First-principles data

| Formula | Symmetry | Theory | Remark | ΔE_mix vs. P31m Zr3SSe5 and P31m Hf3SSe5 [meV per atom] |
|---|---|---|---|---|
| monoclinic HfZr2SSe5 | Cm, #8 | LDA | doubtful: it includes the strain energy of another functional's geometry | 0.238 |